r2SCAN gives FeTiAs (P-62m) a net moment of 0.00 μB/atom.

r2SCAN with HSE06 band edges gives a K vacancy defect (VK) in TiK2O3 (Cmcm) (remark: further charges may be stable) a unpaired electrons (charge 0) of 1 and a unpaired electrons (charge -1) of 0.00.

r2SCAN+rVV10 with HSE06 band edges predicts that a Cu vacancy defect (VCu) in SnZnCuAgSe4 (I-4) (defect formation energy minimized over growth conditions) has a formation energy with Fermi level in mid gap of 0.26 eV.

r2SCAN+rVV10 predicts that CdI2-type HfSe2 (0001) (top layer Se, then Hf, from the bulk band edges) has an ionization energy of 5.87 eV.

r2SCAN with HSE06 band edges gives antisite Al on the Si sublattice (AlSi) in orthorhombic cordierite Al4Mg2Si5O18 (4a site at (0, 0, 0.25)) (remark: further charges may be stable) a zero phonon line (electron capture at charge 0) of 4.45 eV, a relaxation energy (electron capture at charge 0) of 1.42 eV, a mean phonon energy (electron capture at charge 0) of 79 meV, a lower bound on the Huang Rhys factor (electron capture at charge 0) of 17.9, a classical barrier to nonradiative capture (electron capture at charge 0) of 1.63 eV and an emission peak if radiative (electron capture at charge 0) of 3.04 eV.

r2SCAN gives Ru2SrO6 (10-10) (P-31m) (top layer 2 O, then Ru) a surface energy of 1.19 J/m2.

r2SCAN+rVV10 predicts that Sr2CaBi2Cu2O8 (Ccc2) has an exfoliation energy of 23.0 meV/Å², an exfoliation energy of 22 meV/atom, a layer work function of 2.15 eV, a layer thickness between outermost nuclei of 12.32 Å and a layer strain when freed of 0.0 %.

HSE06 predicts that the vacancy-Ti pair (VHf–TiHf) in hafnon (HfSiO4) (remark: Ti_Hf–v_Hf(-5) may not be converged; v_Hf(-4) may not be converged) has a binding energy (positive if they attract) (Fermi level at the conduction band's bottom) of -2.06 eV.

r2SCAN predicts that Ru3Ba4O10 (021) (Cmce) (top layer Ru, then Ba and, on the other side, top layer Ba, then BaO) has a mean surface energy of 0.93 J/m² and a mean tensile surface stress averaged over directions of 0.7 N/m.

HSE06 gives MoTaSr2O6 (001) (I4/m) (top layer Sr2O2, then TaMoO4, from the bulk band edges) an ionization energy of 2.29 eV.

r2SCAN predicts that SnZnCu2Se2S2 (010) (Fmm2) (top layer ZnSnS2, then Se) has a work function of 5.31 eV.

r2SCAN gives CrB-type AlHf (010) (top layer Al, then Hf) a work function of 4.67 eV.